chalcopyrite-type CuPN₂, +0.75% uniaxial strain along [110]; SG4; strain energy 0.410 meV/atom; uniaxial stress σ (positive in tension) 2.017 GPa
In4GaAs3Sb2 (R3m), +1% biaxial strain in the (11-20) plane; r²SCAN+rVV10; strain energy 1.667 meV/atom; average of the two in-plane principal stresses (tension taken as positive) 0.960 GPa
monoclinic Al3 In1 P2 Sb2 (Cm), +2% biaxial strain in the (001) plane; r²SCAN+SOC; strain energy 7.374 meV/atom; average of the two in-plane principal stresses (tension taken as positive) 2.244 GPa
rutile GeO2 (P42/mnm), +2% uniaxial strain along [001], other dimensions held; rigid-ion Morse (force field); strain energy 6.425 meV/atom; uniaxial stress σ (positive in tension) 10.64 GPa
trigonal cesium bismuth bromide (Cs₃Bi₂Br₉) (P-3m1), +3% biaxial strain in the (0001) plane, other dimensions held; r2SCAN meta-GGA; strain energy 5.197 meV/atom; average of the two in-plane principal stresses (tension taken as positive) 0.629 GPa
WH (P63/mmc), -3% biaxial strain in the (0001) plane; MACE-MPA-0 (machine-learned potential); strain energy 18.41 meV/atom; average of the two in-plane principal stresses (tension taken as positive) -10.52 GPa
tetragonal ordered Ga₀.₅Al₀.₅P (P-4m2), +4.5% shear strain between [100] and [001]; DFT (PBEsol); strain energy 8.042 meV/atom; shear stress 2.821 GPa
hexagonal Ga1 In1 O7 Zn4 (P6₃/mmc), -3.6% biaxial strain in the (11-20) plane; SevenNet-0 (machine-learned potential); strain energy 18.89 meV/atom; average of the two in-plane principal stresses (tension taken as positive) -6.520 GPa
triclinic zinc metatitanate (ZnTiO₃) (P-1), +2% biaxial strain in the (001) plane, other dimensions held; rigid-ion Morse (force field); strain energy 7.117 meV/atom; average of the two in-plane principal stresses (tension taken as positive) 3.874 GPa
monoclinic calcium metavanadate (CaV₂O₆) (C2/m), -3% biaxial strain in the (001) plane; PET-MAD-S 1.6 (machine-learned potential); strain energy 7.043 meV/atom; average of the two in-plane principal stresses (tension taken as positive) -2.494 GPa
powellite (calcium molybdate), +2% uniaxial strain along [001]; MACE-MPA-0 (machine-learned potential); strain energy 1.476 meV/atom; uniaxial stress σ (positive in tension) 1.695 GPa
trigonal In1 Pd9 Sb2 (P-3m1), +2.25% shear strain between [0001] and [1-100]; SevenNet-0 (machine-learned potential); strain energy 0.736 meV/atom; shear stress 0.624 GPa
orthorhombic ordered ZnS₀.₄Se₀.₆ (Imm2), +1.2% uniaxial strain along [010]; Stillinger-Weber (force field); strain energy 0.796 meV/atom; uniaxial stress σ (positive in tension) 0.998 GPa
Ti8Mo2NiPt (I4/mmm), -0.75% biaxial strain in the (100) plane; EAM (force field); strain energy 1.408 meV/atom; average of the two in-plane principal stresses (tension taken as positive) -1.859 GPa
orthorhombic Ca3 O1 Si1 (Imma), -3.6% uniaxial strain along [010]; r²SCAN+D4; strain energy 11.75 meV/atom; uniaxial stress σ (positive in tension) -5.154 GPa
ScInN2 (P3m1), -1.5% uniaxial strain along [1-100]; MS-B86bl; strain energy 1.288 meV/atom; uniaxial stress σ (positive in tension) -1.701 GPa
InGa3PSb2As (Pmm2), -3% uniaxial strain along [001]; DFT (PBEsol); strain energy 4.402 meV/atom; uniaxial stress σ (positive in tension) -1.611 GPa
PdAl (P213), +1% biaxial strain in the (001) plane; MEAM (force field); strain energy 1.812 meV/atom; average of the two in-plane principal stresses (tension taken as positive) 2.124 GPa
monoclinic Al5 As1 Ga1 P5 (Cm), +2% biaxial strain in the (001) plane; GFN1-xTB (tight binding); strain energy 7.160 meV/atom; average of the two in-plane principal stresses (tension taken as positive) 2.603 GPa
hawleyite (cadmium sulfide), +1% biaxial strain in the (110) plane, other dimensions held; PET-OMat-S (machine-learned potential); strain energy 1.957 meV/atom; average of the two in-plane principal stresses (tension taken as positive) 1.168 GPa
Be3HgTe4 (P-43m), -3% biaxial strain in the (110) plane; DFT (PBEsol); strain energy 15.25 meV/atom; average of the two in-plane principal stresses (tension taken as positive) -3.276 GPa
MnAl5 (P-62m), +1.5% biaxial strain in the (0001) plane; vdW-DF3-opt1 (remark: doubtful); strain energy 5.148 meV/atom
monoclinic Be2 Mg1 S2 Se1 (Cc), +1.2% uniaxial strain along [001]; r²SCAN+D4; strain energy 0.808 meV/atom; uniaxial stress σ (positive in tension) 1.256 GPa
Ag2HgSnS2Se2 (Fmm2), -2.4% biaxial strain in the (001) plane; r2SCAN meta-GGA; strain energy 4.176 meV/atom; average of the two in-plane principal stresses (tension taken as positive) -1.077 GPa
15R-zinc sulfide, +2.4% uniaxial strain along [11-20]; r2SCAN meta-GGA; strain energy 3.266 meV/atom; uniaxial stress σ (positive in tension) 2.213 GPa
tetragonal Ag1 In1 Se4 Zn2 (I-42m), -3% biaxial strain in the (001) plane; r2SCAN meta-GGA; strain energy 8.681 meV/atom; average of the two in-plane principal stresses (tension taken as positive) -1.888 GPa
monoclinic Cd1 S2 Sn1 (C2/m), +2.4% biaxial strain in the (001) plane, other dimensions held; r2SCAN meta-GGA; strain energy 11.87 meV/atom; average of the two in-plane principal stresses (tension taken as positive) 3.308 GPa
monoclinic Al2 Se5 (C2/m), -2% uniaxial strain along [010]; r²SCAN+rVV10; strain energy 3.097 meV/atom; uniaxial stress σ (positive in tension) -1.962 GPa
orthorhombic C1 Ge2 Si2 Zr1 (Imm2), +3% biaxial strain in the (100) plane; DFT (PBEsol) (remark: doubtful); strain energy 24.25 meV/atom
WMo3Se8 (P-6m2), +1.5% uniaxial strain along [11-20], other dimensions held; rVV10; strain energy 2.370 meV/atom; uniaxial stress σ (positive in tension) 2.324 GPa
trigonal Ca1 Mg2 Sb2 (P-3m1), +2% biaxial strain in the (0001) plane; DFT (PBEsol); strain energy 6.370 meV/atom; average of the two in-plane principal stresses (tension taken as positive) 1.795 GPa
tetragonal As2 Cu1 Ga3 Te2 (P-4m2), +0.5% biaxial strain in the (110) plane; r2SCAN meta-GGA; strain energy 0.372 meV/atom; average of the two in-plane principal stresses (tension taken as positive) 0.477 GPa